Calculations on Na2TlNpBr6 in R3 with r²SCAN+U yield a distance between the nearest neptunium and bromine atoms of 2.92 Å, a distance between the nearest sodium and bromine atoms of 2.93 Å and a distance between the nearest thallium and bromine atoms of 3.24 Å.
With r²SCAN+U, we obtain for Mo3TlFr2F12 in R-3m, no. 166 an average spin moment ms per Mo site including the moments it induces of 3 μB.
With r²SCAN, we obtain for Al2FeY in Cmcm, no. 63 a net spin moment of 0.53 μB per atom.
Calculations on AlAuNd in Pnma, no. 62 with r²SCAN yield an interband contribution to ε2 at 0.5 eV of 49, an interband contribution to ε2 at 0.75 eV of 37, an interband contribution to ε2 at 1 eV of 42, an interband contribution to ε2 at 1.25 eV of 30, an interband contribution to ε2 at 1.5 eV of 22 and an interband contribution to ε2 at 2 eV of 17.
Calculations on TlCs2Sb2Cl9 in P-3m1, no. 164 with r²SCAN+rVV10 yield an electron effective mass in the ab plane of 0.79 m_0 and a me*[001] of 0.62 m_0.
Calculations on PbBa in Cmcm, no. 63 with r²SCAN yield a theoretical energy gap of 0.00 eV.
Calculations on LaIrIn4Ga in P4/mmm with r²SCAN yield an interband contribution to ε2 at 3 eV of 11 and an interband contribution to ε2 at 5 eV of 9.6.
With r²SCAN, we obtain for Cu6Ba2P3 in P-62m, no. 189 a compression modulus of 49 GPa.
With r²SCAN, we obtain for Mn6CaAs4 in P-6m2, no. 187 an enthalpy of formation of -0.52 eV per atom.
With r²SCAN, we obtain for Al5PtCe in P4/mmm, no. 123 an average net Bader charge per Ce atom of 0.88 e, an average net Bader charge per Pt atom of -4.53 e and an average net Bader charge per Al atom of 0.73 e.
Calculations on SrAgZn2Sn in Imm2 with r²SCAN yield a resistivity–mean free path product along the worst axis of 17.1 ×10⁻¹⁶ Ω m².
With r²SCAN+U, we obtain for U2Co3O8 in Pnnm, no. 58 a maximum spin moment within an atomic sphere of 2.56 μB and an E(best non-AM order) − E(best AM order) of -0.5 meV per magnetic atom.
Calculations on ZnPd2Mn in P4/mmm, no. 123 with r²SCAN yield a distance between the nearest manganese and palladium atoms of 2.68 Å and a distance between the nearest palladium and zinc atoms of 2.68 Å.
Calculations on C4H4N2O10V4Zn in Cmcm, no. 63 with r²SCAN+rVV10 yield a hole mass along the b-axis of 2.6 m_0 and a hole effective mass along [001] of 3.6 m_0.
Calculations on Zn2AuMg8 in Immm, no. 71 with r²SCAN yield an electronic density of states at the Fermi level N(EF) of 0.27 per eV per atom.
With r²SCAN, we obtain for Zn2ScLa6 in C2/m, no. 12 an enthalpy of formation of -0.13 eV per atom.